crystal  space group  case  functional  remark  result  experiment
trigonal CaGe₂(11-20)  P-3m1  t_film = 18.3 Å  DFT (PBEsol)  doubtful: the k-mesh, or the interpolation on it, may be too coarse  WF 3.92 eV  -
orthorhombic W₂SSe₃  Pmc2₁  two-dimensional (2D) nanosheet, 2L  DFT-LDA  doubtful  electron affinity 4.35 eV  -
rhombohedral NbSSe  R3m  two-dimensional (2D) nanosheet, 2L  vdW-DF-cx  doubtful  WF 5.85 eV  -
Li4CuAgAu2O4  Fmm2  -  PBE0  -  calculated Eg 2.88 eV  -
trigonal Ba₂SrSi₆N₂O₁₂  P3  -  r²SCAN+rVV10  doubtful: it includes the strain energy of another functional's geometry  alloy formation enthalpy from the P-3 parent compounds Ba₃Si₆N₂O₁₂ and Sr₃Si₆N₂O₁₂ 1.986 meV per atom  -
rhombohedral Si₂GeSn(11-20)  R3m  slab thickness 8.3 Å, H-passivated  PBE+D3  -  E_vac − E_VBM 4.62 eV  -
LaCu2Ge2  I4/mmm  (100) surface, 4.2 Å film  DFT (r2SCAN)  -  calculated Eg 0.00 eV  -
L11 NiCu(10-10)  R-3m  t_film = 4.4 Å  DFT (PBE)  -  mean density of states in a window of roughly ±0.2 eV centred on EF 1.158 states/eV per atom; near-EF spin polarization -62.37 %; maximum local spin moment 0.638 μ_B  -
orthorhombic GaAlN₂  Pmc2₁  gallium-site tin (Sn_Ga), 1 in every 8 substituted  revTPSS  -  calculated largest eigenvalue gap in the neighborhood of the Fermi level 2.382 eV; calculated energy of the lowest unoccupied state relative to the highest occupied state 0.000 eV  -
1:2 ordered perovskite Ba₃MgNb₂O₉  -  -  LAK  -  calculated largest eigenvalue gap in the neighborhood of the Fermi level 3.439 eV; calculated energy of the lowest unoccupied state relative to the highest occupied state 3.439 eV  -
trigonal ZrTiBr₂  P3m1  two-dimensional (2D) nanosheet, 3L  PBE+D3(BJ)  -  calculated Eg 0.00 eV  -
monoclinic Li₂PdPt₂SN₈  C2/m  -  DFT (PBE)  -  theoretical density 7.043 g/cm³; mean NN distance 1.908 Å; lattice parameter a 10.05 Å; b lattice parameter 6.137 Å; lattice parameter c 5.934 Å; conventional-cell β 122.5 °  -
hexagonal Ni₂As  P-62m  -  DFT (r2SCAN)  -  mean density of states in a window of roughly ±0.4 eV centred on EF 0.549 states/eV per atom  -
trigonal Hg₃Zn₃Se₃Te₂S  P31m  -  DFT (PBE)  -  heat of formation -0.38 eV/atom  -
trigonal BeMgO₂(11-20)  P3m1  t_film = 6.1 Å  HSE06@PBE  -  calculated Eg (direct) 5.115 eV  -
monoclinic IrRu  C2/m  -  PET-OMAD-S (machine-learned potential)  -  heat of formation -0.02 eV/atom  -
trigonal Nb₄CP₃  P3m1  neutral niobium vacancy (V_Nb) (site 7 of 8), pure-element reservoirs, 48-atom supercell  r²SCAN+rVV10  doubtful: it includes the strain energy of another functional's geometry  defect formation energy 1.62 eV  -
Sc2InAl3N6  P31m  (10-10) surface, 4.9 Å film  DFT (PBEsol)  -  electron affinity 2.75 eV  -
InP  -  (110) thin film, approximately 8 Å thick, with Sb on the outermost P sites  DFT (PBE)  -  E_vac − E_VBM 4.27 eV  -
orthorhombic MgCdZn₂O₄  Amm2  -  MACE-MPA-0 (machine-learned potential)  -  atomic volume 14.1 A^3/atom  -
hexagonal InS  P6₃/mmc  two-dimensional (2D) nanosheet, 1L  r²SCAN+rVV10  -  E_vac − E_VBM 6.65 eV  -
tetragonal Na₄Ag₄Se₂TeS  I4mm  -  DFT (PBE)  doubtful: the gap is so narrow that the bands may be inverted  hole eff. mass (directional harmonic avg.) 0.153 m0  -
Hf3N2O3  Cmcm  -  DFT (PBEsol)  -  lattice parameter a 4.022 Å; b lattice parameter 10.48 Å; lattice parameter c 10.49 Å; theoretical density 9.186 g/cm³; mean NN distance 2.083 Å; Hf–neighbour distance averaged over the 6 closest atoms 2.131 Å  -
tetragonal AgO₄I(110)  I-42m  t_film = 11.1 Å  DFT (PBE)  doubtful  calculated Eg 0.37 eV  bulk AgO4I (I41/a): optical gap 1.69 eV (powder, direct, UV-vis diffuse reflectance)
hexagonal NbMoS₄  P-6m2  -  r²SCAN+rVV10  -  mean density of states in a window of roughly ±0.4 eV centred on EF 0.353 states/eV per atom  -
TaSiC2  P3m1  neutral Si vacancy (site 3 of 3), 36-atom cell, from the pure elements  DFT (PBE)  doubtful: it includes the strain energy of another functional's geometry  defect formation energy 4.63 eV  -
monoclinic LiSbS₂  C2/c  -  DFT (PBEsol)  -  min. internuclear distance 2.616 Å  -
CdI2-type PtSe₂  -  two-dimensional (2D) nanosheet, 1L  rev-vdW-DF2  -  electron affinity 4.48 eV  -
rhombohedral Pt₃Te₅Se  R3  -  PBE+D3(BJ)  -  alloy formation enthalpy from the P-3m1 parent compounds PtSe₂ and PtTe₂ 8.593 meV per atom  -
Li3GaIn2O6  C2/m  -  DFT (PBEsol)  -  effective mass of electrons 0.35 m0  -
cubic Co(001)  Fm-3m  t_film = 5.2 Å  DFT (PBE)  -  mean density of states in a window of roughly ±0.2 eV centred on EF 1.480 states/eV per atom; near-EF spin polarization -79.61 %; maximum local spin moment 1.856 μ_B  -
rhombohedral InCu₃O₂(0001)  R-3m  t_film = 13.0 Å  PBE+D3  doubtful: it includes the strain energy of another functional's geometry  specific surface energy 0.40 J m-2  -